monoclinic HfO$_2$, zirconium-vacancy pair (Zr$_\text{Hf}$–V$_\text{O}$), on O bonded to 3 Hf at 2.08 Å on average, magnetization 1 μB per cell at charge +1 and 0 μB per cell at charge 0, not the lowest-energy form at charge 0 by r²SCAN (remark: the host also self-traps holes; such barriers missed their lab check, and real ones can be far lower) => classical thermal barrier for hole capture from the 1D configuration-coordinate model, starting charge state 0 1.54 eV, Marcus hole-capture barrier, q = 0 1.58 eV
4H-SiC, nitrogen at an interstitial site, total spin moment of 0 μB in the +1 charge state and 1 μB in the 0 charge state by HSE06 (remark: such barriers missed their lab check, and real ones can be far lower) => height of the crossing point above the initial-state minimum in the configuration coordinate diagram, electron capture at q = +1 1.48 eV, Marcus activation energy for electron capture by the defect in charge state +1 1.56 eV, classical thermal barrier for hole capture from the 1D configuration-coordinate model, starting charge state 0 0.19 eV, Marcus hole-capture barrier, q = 0 0.13 eV